Task: estimate the HSE06 hybrid DFT result for D03 Fe3Al (+1% biaxial strain in the (111) plane).
Answer: net magnetic moment 1.99 μB/atom
In experiments on unstrained Fe3Al (Fm-3m), the saturation moment per atom is 1.3 μB.

Task: estimate the HSE06 hybrid DFT result for orthorhombic Bi3NbO7 in C222_1 (remark: doubtful).
Answer: hole mass (harmonic mean over directions) 1.209 m_e

Task: estimate the HSE06 hybrid DFT result for orthorhombic MgHg3S2Se2 in Fmm2 (on the lattice of MgCd3S2Se2).
Answer: mean distance to the nearest neighbour 2.523 Å and mean distance from the Hg site to its 4 nearest neighbours 2.609 Å

Task: estimate the MGGAC result for trigonal CsScMnI6 in P312 (-3% biaxial strain in the (0001) plane).
Answer: net magnetic moment 0.56 μB/atom

Task: estimate the GGA-PBEsol result for tetragonal K2TeCl4I2 in I4/m.
Answer: hole mass (harmonic mean over directions) 1.407 m_e, shear modulus (Hill average) 4.45 GPa, Young's modulus (Hill average) 11.51 GPa, elastic constant C11 13.69 GPa and elastic constant C12 3.71 GPa

Task: estimate the WC result for monoclinic HfZrN2 in C2/m (remark: doubtful: it includes the strain energy of another functional's geometry).
Answer: formation energy -2.16 eV/atom

Q: What does r²SCAN+D4 give for CHN in I4mm?
A: The calculated smallest direct gap is 7.331 eV.

Q: What does GGA-PBEsol give for KLiNb2Se6 in R3?
A: The calculated band gap is 0.59 eV.

Task: estimate the PET-MAD-S 1.6 (machine-learned potential) result for monoclinic Cs2HfF4Br2 in C2/m (remark: doubtful: it relaxed to a cell whose proportions differ from the given one's by over 8%).
Answer: formation energy -3.15 eV/atom

Task: estimate the PET-OMat-S (machine-learned potential) result for Mg4Pd3In in P4/mmm (remark: doubtful: it relaxed to a cell whose proportions differ from the given one's by over 8%).
Answer: volume 17.6 Å³/atom

Q: What does GGA-PBEsol give for rhombohedral Sn2Ge9Si5 in R3m?
A: The volume is 23.2 Å³/atom.

Task: estimate the HSE06 hybrid DFT result for monoclinic SnPb7Se4Te4 in Pm.
Answer: calculated smallest direct gap 0.726 eV

Q: What does rVV10 give for HfPtS2Se2 in Cm (on the lattice of HfSnS2Se2)?
A: The mean distance to the nearest neighbour is 2.548 Å and the mean distance from the Pt site to its 6 nearest neighbours is 2.554 Å.

Task: estimate the PBEsol+SOC result for Co3Ni in P-6m2 (+0.5% biaxial strain in the (0001) plane).
Answer: net magnetic moment 1.38 μB/atom

Q: What does PBEsol+DMFT give for orthorhombic FeRuZn6 in Cmcm (+2.25% shear strain between [010] and [001])?
A: The largest lasting moment of a d shell in the paramagnet is 1.843 μB and the largest instantaneous moment of a d shell is 2.151 μB.

Q: What does r2SCAN meta-GGA give for hexagonal InBi2 in P6/mmm (+0.8% uniaxial strain along [1-100])?
A: The lattice constant a is 5.742 Å, the lattice constant c is 3.321 Å, the density is 9.412 g/cm³, the mean distance to the nearest neighbour is 3.306 Å, the shortest distance from Bi to its first shell of neighbours is 3.298 Å and the longest distance from Bi to its first shell of neighbours is 3.731 Å.